Calculated properties

Compound & Space group & Case & Method & Remark & Result \\
\hline
orthorhombic GeSiSn & Imma, no. 74 & - & OFR2 & - & density of states within about 0.2 eV of the Fermi level 0.040 states/eV per atom \\
monoclinic AgCrSrTe$_3$(010) surface & P2$_1$/m, no. 11 & 6.3 Å film & r2SCAN+rVV10 & - & work function 4.2 eV \\
Hf3NbC4 & Cmmm & Si substituting for C (next to 4 Hf and 2 Nb), 1 in 16 & HSE06 & - & density of states within about 0.4 eV of the Fermi level 0.186 states/eV per atom \\
tetragonal ordered Hf$_{0.5}$Zr$_{0.5}$Ir$_2$Zn & P4/mmm, no. 123 & Ta$_{\mathrm{Zr}}$, 1 in 4 & r2SCAN+SOC & doubtful: it includes the strain energy of another functional's geometry & substitution energy 0.7 eV \\
monoclinic ordered BiSbSe$_{1.5}$Te$_{1.5}$ & C2/m, no. 12 & - & r2SCAN+D3(BJ) & - & calculated widest gap near the Fermi level 0.388 eV; calculated gap between filled and empty levels 0.388 eV \\
K2MgC2O6 & R-3m & - & GAM & - & calculated widest gap near the Fermi level 4.189 eV; calculated gap between filled and empty levels 4.189 eV \\
orthorhombic CaMg$_2$MnSe$_4$ & Fmmm, no. 69 & neutral V$_{\mathrm{Ca}}$, 32-atom cell, from the pure elements & HSE06 & doubtful: it includes the strain energy of another functional's geometry & formation energy 5.6 eV \\
CuIr2Al4 & P4/mmm & - & PET-OMat-S (machine-learned potential) & - & bulk modulus 143 GPa \\
Y4RuCu3 & P4/mmm & (110) surface, 12.0 Å film & PET-OMat-S (machine-learned potential) & - & surface energy 1.1 J/m2 \\
rhombohedral Ca$_2$Pd$_3$Si & R$\bar{3}$m, no. 166 & - & MS1 & - & density of states within about 0.4 eV of the Fermi level 0.346 states/eV per atom \\
monoclinic CoFeSb$_4$(110) surface & P2/m, no. 10 & 5.6 Å film & PBEsol & - & density of states within about 0.2 eV of the Fermi level 0.582 states/eV per atom; largest spin moment on one atom 0.000 μB \\
Sr2Ni6Sn & C2/m & - & BLYP & - & formation energy 0.0 eV/atom \\